Calculated properties

[HSE06 hybrid DFT] In-deficient site (V_In) with 3 H added, close to the a-Al₂O₃/a-In₃GaZn₂O₈ interface, at a depth of 2.3 Å in amorphous In₃GaZn₂O₈ from interface 1 (remark: one site in one model; this method missed its lab check): isotropic O-17 hyperfine coupling of the atom with the most spin (charge state +1) = -52.9 MHz
[HSE06 hybrid DFT] interstitial O near the a-Al₂O₃/a-InGaZn₄O₇ interface, 0.3 Å into the amorphous Al2O3 from interface 2, bonded to 1 Al + 1 O at charge 0, bonded to 2 Al + 1 Ga at charge -2 (remark: one site in one model; this method missed its lab check): isotropic O-17 hyperfine coupling of the atom with the most spin (charge state -1) = -52.6 MHz
[HSE06 hybrid DFT] N dangling bond (backed by three Ga) with added H near the interface of SiO2 on the polar faces of Al0.25Ga0.75N, 1.1 Å inside Al₀.₂₅Ga₀.₇₅N from interface 2, SiO₂/Al₀.₂₅Ga₀.₇₅N on the (0001̄) N face (remark: one site in one model; this method missed its lab check): isotropic O-17 hyperfine coupling of the atom with the most spin (charge state +1) = -48.6 MHz
[HSE06 hybrid DFT] In vacancy with added H near the amorphous HfO₂/amorphous In₃GaZn₂O₈ interface, at a depth of 3.2 Å in amorphous In₃GaZn₂O₈ from interface 1 (remark: one site in one model; this method missed its lab check): isotropic O-17 hyperfine coupling of the atom with the most spin (charge state +1) = -49.9 MHz
[HSE06 hybrid DFT] interstitial O near the a-Al₂O₃/a-InGaZnO₄ interface, 5.3 Å into the amorphous InGaZnO4 from interface 2, bonded to 1 Ga + 1 O + 1 Zn at charge +2, bonded to 1 Ga + 2 In at charge -2 (remark: one site in one model; this method missed its lab check): isotropic O-17 hyperfine coupling of the atom with the most spin (charge state +1) = -42.5 MHz
[HSE06 hybrid DFT] interstitial O near the interface of amorphous Al2O3 on amorphous InGa3Zn2O8, 1.2 Å into the amorphous Al2O3 from interface 2, bonded to 1 Ga + 1 O + 1 Zn at charge +2, bonded to 2 Al + 1 Zn at charge -2 (remark: one site in one model; its depth differs with its charge; this method missed its lab check): isotropic O-17 hyperfine coupling of the atom with the most spin (charge state +1) = -52.2 MHz
[HSE06 hybrid DFT] complex of a Ga vacancy and added H near the a-HfO₂/a-InGa₃Zn₂O₈ heterointerface, at a depth of 3.0 Å in amorphous InGa₃Zn₂O₈ from interface 1 (remark: one site in one model; the passivant doesn't stay bonded at the defect; its depth differs with its charge; this method missed its lab check): isotropic O-17 hyperfine coupling of the atom with the most spin (charge state +1) = -49.1 MHz
[HSE06 hybrid DFT] O vacancy with 2 La in place of 2 Hf beside it near the interface of monoclinic HfO2(001) on amorphous SiO2, within monoclinic HfO₂, 0.7 Å away from interface no. 1 (remark: one site in one model; this method missed its lab check): isotropic O-17 hyperfine coupling of the atom with the most spin (charge state +1) = -47.1 MHz
[HSE06 hybrid DFT] interstitial C near the interface of SiO2 on the polar faces of 4H-SiC, 2.2 Å into the amorphous SiO2 from interface 2, the C face, (000-1), of 4H-SiC against SiO2, bonded to 2 O + 1 Si at charge +2, bonded to 1 O + 2 Si at charge -2 (remark: one site in one model; this method missed its lab check): isotropic O-17 hyperfine coupling of the atom with the most spin (charge state +1) = -29.0 MHz
[HSE06 hybrid DFT] interstitial O near the a-HfO₂/a-InGaZnO₄ interface, distance to interface 1 = 3.9 Å, in a-HfO₂, local coordination 3 Hf + 1 O at q = +2, 3 Hf at q = -2 (remark: one site in one model; this method missed its lab check): isotropic O-17 hyperfine coupling of the atom with the most spin (charge state -1) = -65.6 MHz
[HSE06 hybrid DFT] interstitial O near the a-HfO₂/a-InGaZn₄O₇ interface, 3.3 Å into the amorphous InGaZn4O7 from interface 1, bonded to 1 O + 2 Zn at charge 0, bonded to 1 Hf + 3 Zn at charge -2 (remark: one site in one model; the defect moves or rebonds away from this site; its depth differs with its charge; this method missed its lab check): isotropic O-17 hyperfine coupling of the atom with the most spin (charge state -1) = -47.0 MHz
[HSE06 hybrid DFT] Ga dangling bond (backed by three N) with added O near the interface of SiO2 on the polar faces of GaN, 0.6 Å inside GaN from interface 1, SiO₂/GaN on the (0001) Ga face (remark: one site in one model; the passivant also bonds to other atoms; this method missed its lab check): isotropic O-17 hyperfine coupling of the atom with the most spin (charge state 0) = -28.4 MHz
[HSE06 hybrid DFT] an O vacancy with added N near the interface of amorphous SiO2 on amorphous InGaZnO4, 0.8 Å into the amorphous InGaZnO4 from interface 1 (remark: one site in one model; this method missed its lab check): isotropic O-17 hyperfine coupling of the atom with the most spin (charge state +3) = -36.1 MHz
[HSE06+D3(BJ)] an O dangling bond (backed by one Hf) near the interface of amorphous HfO2 on monolayer MoS2, 2.0 Å into the amorphous HfO2 from interface 1 (remark: one site in one model; this method missed its lab check): isotropic O-17 hyperfine coupling of the atom with the most spin (charge state 0) = -49.8 MHz
[HSE06+D3(BJ)] an O dangling bond (backed by two Hf) near the interface of amorphous HfO2 on monolayer WSe2, 1.6 Å into the amorphous HfO2 from interface 1 (remark: one site in one model; this method missed its lab check): isotropic O-17 hyperfine coupling of the atom with the most spin (charge state 0) = -45.6 MHz
[HSE06 hybrid DFT] an O dangling bond (backed by one Si) near the interface of SiO2 on Si(001) under 1.5% biaxial tension, 5.4 Å into the amorphous SiO2 from interface 1 (remark: one site in one model; this method missed its lab check): isotropic O-17 hyperfine coupling of the atom with the most spin (charge state 0) = -36.6 MHz
[HSE06 hybrid DFT] O-deficient site (V_O) with 2 Cl added, close to the a-HfO₂/a-In₂O₃ interface, at a depth of 0.6 Å in amorphous In₂O₃ from interface 1 (remark: one site in one model; this method missed its lab check): isotropic O-17 hyperfine coupling of the atom with the most spin (charge state +1) = -52.5 MHz